DFT results

Task: estimate the r²SCAN result for Ni2In2Ga (space group #71).
Answer: absorptive part of the interband relative permittivity at 3 eV 16 and absorptive part of the interband relative permittivity at 5 eV 8.3

Q: What does r²SCAN give for Ni4Rh3Cu (space group #139)?
A: The ratio of absorption cross-section to particle volume for a small sphere suspended in water at wavelengths of 400 to 700 nm is 11 μm²/μm³ and the ratio of absorption cross-section to particle volume for a small sphere suspended in water at wavelengths of 700 to 1350 nm is 2.5 μm²/μm³.